Simulation summary

PBE+D3(BJ) run on tetragonal PbCd2Se3 (I-4m2) finished: E_form = -0.4 eV atom⁻¹
PET-OMat-S (machine-learned potential) run on monoclinic NiPdPt2Fe2 (Cm) finished: E_form = -0.2 eV atom⁻¹
DFT (r2SCAN) run on TaVMoO8 (Cm) finished: E_form = -2.5 eV atom⁻¹
rSCAN run on orthorhombic VZrHf2O8 (Pmm2) (remark: doubtful: it includes the strain energy of another functional's geometry) finished: E_form = -3.5 eV atom⁻¹